Relaxed structures from a DFT study of an O vacancy near the interface of orthorhombic Hf0.5Zr0.5O2(100) on amorphous Al2O3

They can include metastable forms and reference structures, such as a clean host or a free molecule. Learned potentials proposed many of the starting structures, and made any amorphous part.

A periodic cell (Al54Hf25O180Zr25, charge +2), relaxed in HSE06:
284
Lattice="11.3069 0 0 0.0483 11.343 0 0 0 24.4208" pbc="T T T"
O 7.176 3.947 0.048
O 6.243 1.586 0.111
O 3.63 8.12 0.112
O 7.519 8.663 0.11
O 4.439 10.813 0.125
O 4.734 4.462 0.237
O 8.622 6.071 0.172
O 1.446 3.321 0.285
O 10.068 10.063 0.381
O 11.094 6.514 0.495
O 1.768 10.873 0.499
O 9.098 2.213 0.557
Zr 6.431 11.063 0.9
Zr 1.94 1.443 1.071
Zr 4.141 6.306 1.063
Zr 8.912 4.227 1.178
Hf 0.962 5.108 1.288
Zr 11.11 8.363 1.256
Hf 3.268 9.644 1.445
Hf 9.913 0.594 1.528
Hf 5.54 3.022 1.477
Hf 7.562 7.202 1.502
O 3.713 1.947 1.848
O 8.163 10.947 1.934
O 1.552 8.623 2.094
O 10.818 3.974 2.238
O 5.947 6.168 2.243
O 9.438 7.963 2.415
O 0.466 1.333 2.537
O 2.645 5.297 2.504
O 5.067 10.135 2.459
O 7.329 3.391 2.577
O 6.007 1.191 2.702
O 3.814 7.856 2.736
O 8.411 5.66 2.784
O 10.601 10.334 2.855
O 0.348 6.505 3.032
O 2.638 11.008 3.019
O 7.111 8.538 3.117
O 9.308 1.684 3.184
O 4.946 3.957 3.245
Zr 4.319 0.61 3.722
Zr 8.79 9.689 3.692
Zr 2.046 7.426 3.823
Zr 6.627 5.144 3.876
Zr 10.782 2.791 4.001
Hf 7.476 1.84 4.084
Hf 9.88 6.449 4.075
Hf 5.32 8.618 4.08
Hf 0.845 10.919 4.106
Hf 3.194 4.102 4.224
O 3.164 2.065 4.568
O 7.741 11.141 4.639
O 9.968 4.457 4.699
O 5.441 6.592 4.709
O 1.002 8.913 4.659
O 2.462 5.848 5.129
O 9.227 8.153 5.09
O 4.705 10.393 5.084
O 0.19 1.256 5.163
O 6.96 3.541 5.218
O 1.301 3.579 5.259
O 5.811 1.305 5.382
O 8.083 5.887 5.378
O 3.574 8.146 5.389
O 10.41 10.39 5.436
O 9.065 2.149 5.669
O 11.2 6.637 5.751
O 6.613 8.864 5.786
O 2.168 11.14 5.784
O 4.365 4.311 5.852
Zr 1.959 1.821 6.399
Zr 8.738 4.159 6.447
Zr 4.242 6.422 6.442
Zr 11.011 8.667 6.426
Zr 6.505 10.887 6.402
Hf 9.995 0.626 6.743
Hf 0.975 5.17 6.703
Hf 7.763 7.459 6.733
Hf 3.265 9.72 6.75
Hf 5.519 2.871 6.793
O 3.785 1.744 7.277
O 10.601 4.028 7.272
O 6.091 6.293 7.268
O 1.538 8.643 7.304
O 8.314 10.879 7.301
O 0.476 1.131 7.713
O 2.74 5.691 7.694
O 7.29 3.417 7.766
O 9.537 7.978 7.758
O 5.049 10.228 7.785
O 6.139 1.176 8.048
O 1.626 3.417 7.998
O 8.457 5.703 7.987
O 3.903 7.979 8.006
O 10.639 10.239 8.04
O 9.41 1.81 8.44
O 0.391 6.324 8.41
O 7.175 8.571 8.438
O 4.917 4.005 8.482
O 2.699 10.84 8.487
Zr 11.125 2.885 9.037
Zr 6.64 5.178 9.035
Zr 2.128 7.4 9.017
Zr 4.393 0.592 9.067
Zr 8.853 9.732 9.108
Hf 0.843 10.824 9.31
Hf 7.627 1.86 9.443
Hf 3.113 4.018 9.369
Hf 9.911 6.406 9.368
Hf 5.399 8.592 9.427
O 5.399 6.554 9.829
O 3.206 1.986 9.925
O 0.947 8.821 9.922
O 10.088 4.378 9.975
O 7.733 11.187 9.982
O 2.467 5.751 10.227
O 0.219 1.218 10.266
O 7.044 3.608 10.342
O 9.316 8.135 10.415
O 8.09 5.9 10.544
O 4.756 10.349 10.5
O 10.327 10.452 10.642
O 5.751 1.36 10.731
O 1.321 3.502 10.694
O 3.544 8.074 10.661
O 6.803 8.913 10.996
O 8.911 2.033 11.15
O 4.372 4.246 11.215
O 11.141 6.621 11.162
O 2.12 10.943 11.182
Zr 1.869 1.574 11.526
Zr 4.108 6.29 11.642
Zr 8.629 4.172 11.663
Zr 11.071 8.773 11.665
Zr 6.513 10.873 11.723
Hf 0.807 5.062 11.894
Hf 7.885 7.43 11.972
Hf 3.39 9.548 12.127
Hf 9.999 0.618 12.201
Hf 5.32 2.745 12.248
O 5.91 6.856 12.334
O 10.456 4.134 12.645
O 2.361 5.94 12.724
O 8.44 10.69 12.721
O 3.405 1.987 12.758
O 1.512 8.549 12.788
O 0.382 1.656 12.916
O 7.107 3.389 12.962
O 8.316 5.716 13.098
O 9.687 8.094 13.13
O 11.127 10.368 13.119
O 6.11 0.924 13.231
O 5.208 9.806 13.161
O 3.821 7.715 13.427
O 7.393 8.266 13.832
O 9.424 1.985 13.899
Al 10.966 2.994 13.943
O 1.365 3.883 13.897
Al 5.632 7.802 13.893
O 2.876 10.446 13.909
O 4.413 3.801 14.128
Al 2.115 7.166 14.054
Al 8.676 9.516 14.098
Al 2.883 2.909 14.192
Al 1.205 9.925 14.213
Al 7.914 2.734 14.37
O 0.321 6.379 14.462
Al 10.193 7.368 14.746
Al 7.688 5.751 14.751
O 5.932 6.087 14.785
Al 6.405 0.34 14.864
Al 4.213 9.949 15.024
Al 4.481 5.174 15.201
O 1.591 8.43 15.291
O 7.786 10.56 15.281
O 8.092 4.148 15.42
Al 0.971 4.969 15.402
O 2.763 5.813 15.35
O 10.044 9.066 15.405
O 7.001 1.823 15.516
O 5.279 8.532 15.485
O 2.333 2.117 15.559
O 10.806 3.879 15.578
O 8.932 6.606 15.733
O 0.784 10.984 15.653
O 5.064 11.322 15.813
Al 1.668 0.911 16.524
O 3.241 9.93 16.541
Al 11.024 9.97 16.602
Al 9.376 3.997 16.654
O 4.455 4.886 16.952
Al 6.134 8.148 16.991
Al 2.214 8.63 16.957
Al 8.223 10.307 16.976
Al 7.338 1.996 17.212
O 1.17 5.22 17.224
O 9.091 2.339 17.283
O 7.868 8.628 17.331
O 6.658 6.458 17.425
Al 2.924 5.642 17.483
O 9.827 10.909 17.466
Al 4.345 10.998 17.499
Al 8.564 6.877 17.669
O 7.325 0.304 17.778
O 0.486 1.393 17.773
O 3.086 7.365 17.778
O 0.717 9.155 17.817
O 2.798 0.635 17.869
Al 5.947 4.858 17.915
O 5.351 9.412 17.92
O 6.452 3.214 17.953
O 8.982 5.072 17.993
Al 10.128 1.219 18.2
O 10.332 7.13 18.266
Al 0.217 5.83 18.602
O 5.072 0.29 19.006
Al 1.651 1.071 19.194
O 3.1 5.322 19.309
Al 0.04 8.315 19.303
Al 6.894 0.094 19.483
O 1.21 6.979 19.499
Al 4.991 9.204 19.597
O 5.855 4.942 19.682
O 7.98 6.793 19.736
Al 3.054 7.226 19.747
O 10.187 2.071 19.804
O 1.668 2.817 19.789
O 10.844 4.704 19.78
O 3.216 9.183 19.837
O 4.987 7.471 19.879
Al 9.033 5.112 19.95
O 0.534 11.169 20
O 8.736 0.143 20.096
O 9.83 8.878 20.145
O 4.445 2.819 20.334
O 8.117 3.672 20.326
Al 3.047 3.861 20.259
O 6.403 9.992 20.349
Al 4.451 1.066 20.442
O 6.793 1.611 20.409
Al 0.073 3.175 20.437
Al 6.268 3.366 20.439
Al 6.304 6.456 20.352
O 2.774 0.517 20.53
Al 8.589 1.947 20.671
Al 2.053 10.215 20.742
Al 10.239 10.571 20.654
O 0.82 8.92 20.979
Al 8.893 7.674 21.141
O 9.304 5.955 21.58
O 3.039 7.15 21.799
O 5.016 0.277 21.969
O 2.52 4.266 21.971
O 7.73 8.706 22.044
O 6.427 6.261 22.097
Al 6.331 10.266 22.09
O 0.215 2.775 22.17
O 6.205 3.538 22.28
O 0.461 6.325 22.449
Al 0.257 8.08 22.395
O 2.776 10.056 22.426
O 10.269 10.533 22.413
O 8.74 2.096 22.457
Al 2.127 5.887 22.618
O 5.291 8.894 22.593
Al 3.593 8.515 22.795
O 9.847 7.959 22.88
Al 1.798 2.972 22.976
Al 3.644 0.102 23.064
Al 6.577 7.771 23.124
Al 7.235 2.507 23.345
Al 10.044 6.007 23.283
O 2.706 1.543 23.39
Al 6.086 4.983 23.412
Al 8.839 9.553 23.39
O 7.413 10.847 23.402
Al 10.211 2.474 23.46
O 0.778 8.888 23.834
Al 0.219 10.624 23.776
O 10.18 4.247 23.905
O 11.17 1.045 24.225
O 2.416 5.817 24.356
O 5.895 6.666 24.352

A periodic cell (Al54Hf25O180Zr25, charge +1, net moment 1 μB), relaxed in HSE06:
284
Lattice="11.3069 0 0 0.0483 11.343 0 0 0 24.4208" pbc="T T T"
O 7.152 3.959 0.048
O 6.224 1.598 0.105
O 3.634 8.147 0.113
O 7.535 8.672 0.111
O 4.456 10.812 0.12
O 4.726 4.482 0.234
O 8.634 6.093 0.172
O 1.45 3.357 0.262
O 10.069 10.079 0.387
O 9.044 2.202 0.527
O 11.122 6.495 0.512
O 1.786 10.912 0.503
Zr 6.428 11.097 0.933
Zr 1.946 1.503 1.074
Zr 4.153 6.343 1.059
Zr 8.9 4.24 1.162
Zr 11.105 8.359 1.236
Hf 1.026 5.116 1.355
Hf 5.55 3.039 1.479
Hf 7.567 7.21 1.506
Hf 3.267 9.678 1.458
Hf 9.901 0.635 1.562
O 3.736 1.92 1.846
O 8.172 10.978 1.959
O 10.746 4.003 2.104
O 1.55 8.592 2.073
O 5.945 6.18 2.24
O 9.458 7.948 2.423
O 0.478 1.261 2.504
O 2.747 5.467 2.503
O 5.086 10.177 2.463
O 7.326 3.406 2.57
O 6.032 1.21 2.7
O 3.841 7.929 2.737
O 8.401 5.667 2.787
O 10.596 10.326 2.86
O 0.374 6.433 3.08
O 7.117 8.547 3.111
O 2.649 10.97 3.064
O 9.398 1.76 3.228
O 4.918 3.961 3.236
Zr 4.34 0.627 3.725
Zr 8.809 9.677 3.702
Zr 2.082 7.427 3.808
Zr 11.089 2.903 3.859
Zr 6.618 5.137 3.868
Hf 7.552 1.844 4.085
Hf 9.885 6.404 4.086
Hf 5.334 8.633 4.087
Hf 0.83 10.919 4.113
Hf 3.124 4.093 4.157
O 3.144 2.038 4.573
O 7.734 11.122 4.629
O 9.993 4.376 4.672
O 5.453 6.601 4.709
O 0.981 8.887 4.651
O 0.16 1.282 5.144
O 2.436 5.835 5.121
O 9.226 8.128 5.091
O 4.699 10.39 5.1
O 6.941 3.545 5.197
O 5.804 1.302 5.369
O 1.313 3.564 5.364
O 8.104 5.852 5.38
O 3.57 8.128 5.386
O 10.398 10.379 5.436
O 8.863 2.05 5.814
O 4.329 4.289 5.839
O 11.163 6.602 5.79
O 6.621 8.86 5.797
O 2.128 11.113 5.812
Zr 1.951 1.799 6.412
Zr 8.741 4.102 6.431
Zr 4.235 6.385 6.421
Zr 11.01 8.649 6.418
Zr 6.509 10.898 6.392
Hf 9.977 0.621 6.734
Hf 0.968 5.158 6.728
Hf 7.765 7.434 6.724
Hf 3.266 9.704 6.747
Hf 5.506 2.872 6.763
O 3.783 1.728 7.285
O 10.588 4.001 7.292
O 6.084 6.27 7.258
O 1.537 8.613 7.302
O 8.312 10.835 7.31
O 0.464 1.12 7.725
O 2.736 5.681 7.702
O 7.271 3.419 7.768
O 9.534 7.961 7.76
O 5.053 10.215 7.788
O 6.141 1.165 8.039
O 1.617 3.404 8.038
O 8.452 5.683 7.989
O 3.902 7.966 8.003
O 10.643 10.217 8.038
O 0.388 6.307 8.438
O 7.175 8.531 8.449
O 9.412 1.783 8.477
O 4.907 3.994 8.48
O 2.697 10.824 8.491
Zr 11.117 2.869 9.05
Zr 6.635 5.164 9.024
Zr 2.13 7.39 9.015
Zr 4.394 0.582 9.056
Zr 8.85 9.718 9.095
Hf 0.835 10.816 9.305
Hf 7.617 1.853 9.433
Hf 3.11 4.006 9.373
Hf 9.896 6.395 9.362
Hf 5.396 8.579 9.416
O 5.39 6.541 9.83
O 3.207 1.972 9.935
O 0.948 8.814 9.924
O 10.084 4.37 9.991
O 7.727 11.176 9.979
O 2.464 5.74 10.235
O 0.213 1.201 10.288
O 7.037 3.597 10.347
O 9.312 8.122 10.417
O 8.081 5.89 10.547
O 4.755 10.338 10.503
O 10.322 10.439 10.637
O 5.749 1.351 10.724
O 1.32 3.487 10.714
O 3.54 8.065 10.663
O 6.797 8.904 11.002
O 8.902 2.027 11.162
O 4.371 4.239 11.223
O 11.134 6.616 11.172
O 2.121 10.932 11.188
Zr 1.875 1.562 11.531
Zr 4.107 6.282 11.641
Zr 8.628 4.164 11.661
Zr 11.069 8.762 11.658
Zr 6.517 10.864 11.712
Hf 0.804 5.057 11.894
Hf 7.882 7.421 11.968
Hf 3.392 9.541 12.122
Hf 10.007 0.615 12.188
Hf 5.325 2.736 12.238
O 5.908 6.849 12.337
O 10.454 4.129 12.653
O 2.358 5.935 12.729
O 8.442 10.686 12.716
O 3.41 1.984 12.764
O 1.51 8.543 12.79
O 0.386 1.649 12.924
O 7.104 3.384 12.966
O 8.316 5.711 13.1
O 9.684 8.091 13.13
O 11.125 10.36 13.115
O 6.108 0.915 13.222
O 5.207 9.797 13.172
O 3.819 7.709 13.43
O 7.392 8.261 13.831
O 9.428 1.979 13.905
Al 10.967 2.988 13.946
O 1.365 3.881 13.905
Al 5.631 7.804 13.891
O 2.875 10.443 13.905
O 4.411 3.803 14.134
Al 2.113 7.165 14.052
Al 8.677 9.512 14.088
Al 2.885 2.908 14.194
Al 1.204 9.92 14.205
Al 7.919 2.732 14.368
O 0.317 6.378 14.468
Al 10.187 7.365 14.744
Al 7.686 5.748 14.75
O 5.932 6.085 14.79
Al 6.405 0.334 14.853
Al 4.215 9.948 15.016
Al 4.478 5.176 15.203
O 1.589 8.429 15.291
O 7.785 10.555 15.273
O 8.095 4.145 15.42
Al 0.968 4.968 15.405
O 2.76 5.816 15.354
O 10.042 9.062 15.403
O 7.004 1.816 15.506
O 5.278 8.529 15.488
O 2.335 2.111 15.558
O 10.806 3.876 15.585
O 0.782 10.98 15.647
O 8.928 6.606 15.734
O 5.066 11.321 15.809
Al 1.663 0.907 16.52
O 3.243 9.932 16.535
Al 11.022 9.969 16.596
Al 9.375 3.994 16.658
O 4.451 4.893 16.955
Al 6.13 8.15 16.994
Al 2.213 8.636 16.954
Al 8.22 10.307 16.968
Al 7.336 1.995 17.202
O 1.167 5.227 17.226
O 9.087 2.335 17.286
O 7.865 8.63 17.331
O 6.655 6.461 17.427
Al 2.922 5.652 17.483
O 9.823 10.907 17.456
Al 4.344 11 17.496
Al 8.561 6.88 17.672
O 7.317 0.302 17.767
O 0.479 1.389 17.767
O 3.087 7.373 17.777
O 0.717 9.162 17.814
O 2.794 0.635 17.863
O 6.452 3.223 17.922
Al 5.944 4.862 17.913
O 5.351 9.417 17.924
O 8.987 5.078 17.993
Al 10.121 1.211 18.208
O 10.331 7.141 18.267
Al 0.215 5.841 18.603
O 5.067 0.298 19.003
Al 1.648 1.077 19.187
O 3.101 5.333 19.308
Al 0.042 8.327 19.306
Al 6.892 0.102 19.475
O 1.212 6.99 19.496
Al 4.994 9.213 19.604
O 5.857 4.945 19.68
O 7.979 6.805 19.73
O 10.188 2.087 19.796
O 1.669 2.828 19.775
O 10.847 4.715 19.781
Al 3.054 7.236 19.753
O 3.218 9.192 19.836
O 4.989 7.478 19.875
Al 9.037 5.126 19.954
O 0.532 11.179 19.995
O 8.747 0.158 20.065
O 9.831 8.893 20.144
O 4.444 2.829 20.336
O 8.117 3.687 20.323
Al 3.045 3.871 20.258
Al 4.447 1.074 20.442
O 6.795 1.624 20.386
Al 0.076 3.185 20.432
Al 6.306 6.461 20.35
O 6.404 10.008 20.355
O 2.77 0.528 20.52
Al 6.269 3.377 20.458
Al 8.588 1.96 20.657
Al 2.055 10.226 20.746
Al 10.241 10.585 20.659
O 0.822 8.932 20.976
Al 8.898 7.691 21.144
O 9.312 5.979 21.571
O 3.039 7.163 21.801
O 5.011 0.29 21.967
O 2.513 4.282 21.961
O 7.737 8.718 22.043
O 6.426 6.266 22.091
Al 6.329 10.283 22.102
O 0.217 2.771 22.157
O 6.215 3.538 22.283
O 8.731 2.08 22.435
O 0.463 6.343 22.449
Al 0.259 8.099 22.401
O 2.786 10.072 22.421
O 10.273 10.555 22.415
Al 2.127 5.901 22.63
O 5.298 8.897 22.583
Al 3.598 8.532 22.8
O 9.853 7.974 22.89
Al 1.793 2.986 22.964
Al 3.646 0.117 23.08
Al 6.59 7.782 23.124
Al 10.049 6.005 23.285
O 2.713 1.566 23.382
Al 7.254 2.509 23.366
Al 10.192 2.472 23.443
Al 6.077 4.99 23.413
Al 8.839 9.573 23.405
O 7.414 10.86 23.407
O 10.102 4.237 23.829
O 0.786 8.918 23.829
Al 0.216 10.655 23.797
O 11.161 1.075 24.233
O 5.92 6.679 24.348
O 2.424 5.832 24.36

A periodic cell (Al54Hf25O180Zr25), relaxed in HSE06:
284
Lattice="11.3069 0 0 0.0483 11.343 0 0 0 24.4208" pbc="T T T"
O 6.205 1.598 0.107
O 7.122 3.968 0.072
O 3.624 8.166 0.116
O 7.532 8.666 0.104
O 4.466 10.792 0.107
O 1.426 3.38 0.22
O 4.706 4.486 0.229
O 8.624 6.098 0.171
O 10.069 10.065 0.396
O 8.965 2.184 0.479
O 11.115 6.453 0.519
O 1.786 10.953 0.523
Zr 6.41 11.111 0.949
Zr 1.923 1.587 1.12
Zr 4.141 6.365 1.052
Zr 8.881 4.247 1.159
Zr 11.102 8.305 1.23
Hf 1.058 5.056 1.424
Hf 5.537 3.047 1.478
Hf 7.557 7.211 1.507
Hf 3.245 9.71 1.462
Hf 9.874 0.638 1.571
O 3.758 1.873 1.834
O 8.157 10.961 1.959
O 10.689 3.995 2.069
O 1.54 8.596 2.07
O 5.932 6.183 2.236
O 9.443 7.945 2.421
O 0.45 1.208 2.511
O 2.783 5.554 2.515
O 5.079 10.203 2.466
O 7.308 3.417 2.571
O 6.044 1.217 2.705
O 3.842 7.97 2.738
O 8.382 5.67 2.792
O 10.564 10.329 2.874
O 0.363 6.446 3.082
O 7.099 8.55 3.105
O 2.645 10.951 3.1
O 9.385 1.775 3.202
O 4.884 3.959 3.225
Zr 4.338 0.637 3.726
Zr 8.796 9.669 3.7
Zr 11.187 2.935 3.808
Zr 2.089 7.436 3.798
Zr 6.591 5.13 3.861
Hf 7.564 1.847 4.076
Hf 3.04 4.092 4.086
Hf 9.88 6.388 4.086
Hf 5.324 8.645 4.087
Hf 0.81 10.923 4.109
O 3.141 2.023 4.584
O 7.727 11.121 4.63
O 10.018 4.372 4.673
O 5.454 6.614 4.707
O 0.965 8.881 4.652
O 0.153 1.29 5.142
O 2.412 5.831 5.113
O 9.218 8.12 5.092
O 4.692 10.391 5.113
O 6.939 3.544 5.189
O 5.798 1.304 5.372
O 1.318 3.555 5.394
O 8.097 5.843 5.38
O 3.56 8.122 5.386
O 10.387 10.379 5.444
O 8.842 2.04 5.826
O 4.321 4.292 5.842
O 11.147 6.599 5.804
O 6.623 8.865 5.8
O 2.108 11.103 5.829
Zr 1.953 1.793 6.403
Zr 8.747 4.093 6.41
Zr 4.229 6.356 6.402
Zr 11.009 8.646 6.409
Zr 6.509 10.906 6.387
Hf 9.982 0.627 6.724
Hf 5.492 2.884 6.743
Hf 0.963 5.154 6.721
Hf 7.761 7.431 6.714
Hf 3.263 9.699 6.743
O 3.782 1.727 7.295
O 10.582 3.999 7.303
O 6.077 6.27 7.257
O 1.533 8.609 7.306
O 8.312 10.836 7.314
O 0.462 1.121 7.733
O 2.727 5.68 7.703
O 7.263 3.423 7.76
O 9.527 7.963 7.761
O 5.053 10.213 7.793
O 6.141 1.163 8.039
O 1.614 3.402 8.049
O 8.451 5.683 7.987
O 3.898 7.963 8.007
O 10.644 10.215 8.039
O 0.385 6.306 8.446
O 9.412 1.783 8.481
O 4.905 3.994 8.488
O 7.173 8.526 8.453
O 2.697 10.821 8.498
Zr 4.393 0.584 9.046
Zr 11.115 2.869 9.047
Zr 6.633 5.163 9.012
Zr 2.127 7.389 9.008
Zr 8.849 9.718 9.082
Hf 0.833 10.819 9.299
Hf 7.612 1.856 9.418
Hf 3.106 4.007 9.367
Hf 9.889 6.396 9.353
Hf 5.39 8.578 9.407
O 5.388 6.541 9.833
O 3.209 1.973 9.942
O 0.949 8.816 9.926
O 10.086 4.373 9.999
O 7.727 11.177 9.979
O 2.462 5.738 10.237
O 0.209 1.198 10.297
O 7.039 3.596 10.342
O 9.309 8.122 10.416
O 8.077 5.889 10.546
O 4.753 10.338 10.508
O 10.319 10.438 10.635
O 5.748 1.353 10.72
O 1.318 3.485 10.719
O 3.537 8.065 10.667
O 6.791 8.903 11.007
O 8.901 2.029 11.163
O 4.37 4.24 11.231
O 11.132 6.62 11.175
O 2.122 10.931 11.195
Zr 1.878 1.562 11.529
Zr 4.106 6.281 11.639
Zr 8.629 4.163 11.653
Zr 11.067 8.761 11.651
Zr 6.52 10.864 11.702
Hf 0.801 5.059 11.888
Hf 7.879 7.42 11.963
Hf 3.394 9.542 12.12
Hf 10.012 0.617 12.177
Hf 5.325 2.732 12.23
O 5.906 6.846 12.342
O 10.454 4.131 12.656
O 2.353 5.936 12.729
O 8.443 10.688 12.712
O 3.411 1.984 12.767
O 1.508 8.543 12.793
O 0.389 1.65 12.925
O 7.101 3.382 12.963
O 8.316 5.71 13.098
O 9.681 8.09 13.128
O 11.122 10.359 13.114
O 6.103 0.911 13.215
O 5.207 9.794 13.184
O 3.818 7.708 13.435
O 7.392 8.26 13.83
O 9.432 1.978 13.903
Al 10.969 2.988 13.945
O 1.366 3.881 13.911
Al 5.631 7.805 13.892
O 2.874 10.441 13.907
O 4.408 3.802 14.144
Al 2.111 7.166 14.051
Al 8.678 9.511 14.08
Al 2.884 2.907 14.195
Al 1.203 9.917 14.199
Al 7.922 2.729 14.361
O 0.313 6.379 14.472
Al 7.685 5.742 14.747
Al 10.18 7.361 14.74
Al 6.403 0.325 14.843
O 5.932 6.082 14.794
Al 4.217 9.945 15.014
Al 4.474 5.178 15.206
O 1.588 8.428 15.293
O 7.783 10.547 15.268
O 8.101 4.141 15.414
Al 0.967 4.97 15.406
O 2.757 5.819 15.356
O 10.04 9.057 15.401
O 7.011 1.804 15.493
O 5.278 8.525 15.494
O 2.332 2.106 15.557
O 10.808 3.873 15.589
O 0.78 10.975 15.644
O 8.922 6.606 15.733
O 5.068 11.318 15.809
Al 1.657 0.903 16.518
O 3.246 9.929 16.535
Al 11.02 9.963 16.592
Al 9.374 3.986 16.66
O 4.444 4.9 16.96
Al 6.125 8.148 17.002
Al 2.212 8.636 16.955
Al 8.217 10.302 16.963
Al 7.335 1.988 17.189
O 1.165 5.231 17.228
O 9.086 2.326 17.285
O 7.86 8.627 17.332
O 6.652 6.459 17.435
O 9.819 10.9 17.447
Al 2.918 5.659 17.49
Al 4.344 10.999 17.497
Al 8.559 6.878 17.676
O 7.31 0.295 17.758
O 0.472 1.379 17.765
O 3.086 7.378 17.781
O 0.717 9.164 17.815
O 2.789 0.632 17.859
O 6.451 3.229 17.877
Al 5.94 4.859 17.915
O 5.349 9.416 17.933
O 8.996 5.078 17.991
Al 10.113 1.197 18.216
O 10.328 7.149 18.267
Al 0.21 5.847 18.602
O 5.063 0.307 19.001
Al 1.644 1.077 19.183
O 3.102 5.337 19.312
Al 0.042 8.333 19.312
Al 6.888 0.106 19.469
O 1.21 6.994 19.494
Al 4.997 9.21 19.616
O 5.86 4.933 19.683
O 7.982 6.802 19.729
O 10.189 2.098 19.786
O 1.671 2.832 19.765
O 10.849 4.722 19.782
Al 3.051 7.238 19.768
O 3.22 9.193 19.846
O 4.991 7.472 19.875
O 8.759 0.164 20.039
Al 9.04 5.132 19.962
O 0.528 11.18 19.994
O 9.831 8.898 20.148
O 8.118 3.694 20.319
Al 3.044 3.876 20.262
Al 4.444 1.076 20.447
O 6.798 1.63 20.367
O 4.444 2.833 20.354
Al 0.077 3.189 20.427
Al 6.308 6.454 20.351
O 6.404 10.018 20.359
O 2.765 0.532 20.512
Al 6.273 3.378 20.497
Al 8.588 1.966 20.644
Al 10.241 10.588 20.671
Al 2.054 10.231 20.753
O 0.823 8.934 20.978
Al 8.903 7.693 21.154
O 9.317 5.985 21.573
O 3.034 7.166 21.81
O 5.001 0.291 21.968
O 2.504 4.291 21.955
O 7.736 8.714 22.041
O 0.214 2.762 22.143
O 6.422 6.256 22.089
Al 6.321 10.289 22.112
O 6.245 3.521 22.307
O 8.737 2.062 22.41
Al 0.262 8.107 22.412
O 2.783 10.084 22.423
O 10.283 10.56 22.424
O 0.462 6.351 22.452
O 5.295 8.891 22.567
Al 2.122 5.903 22.654
Al 3.593 8.543 22.807
Al 1.789 2.982 22.947
O 9.856 7.98 22.897
Al 3.639 0.13 23.099
Al 6.59 7.778 23.12
Al 10.056 5.996 23.3
O 2.717 1.583 23.388
Al 7.308 2.497 23.424
Al 10.181 2.464 23.43
Al 6.066 4.981 23.421
Al 8.838 9.576 23.42
O 7.414 10.861 23.408
O 10.049 4.22 23.797
O 0.797 8.924 23.838
Al 0.222 10.664 23.834
O 11.135 1.091 24.25
O 5.914 6.681 24.341
O 2.422 5.833 24.379
